Computed values

[r²SCAN] Ba2 Ge1 Pd6 Pt1 (C2/m, #12): field gradient's asymmetry (Ba) = 0.29, field gradient Vzz (Pt) = -21.9 ×10²¹ V/m², field gradient's asymmetry (Pt) = 0.16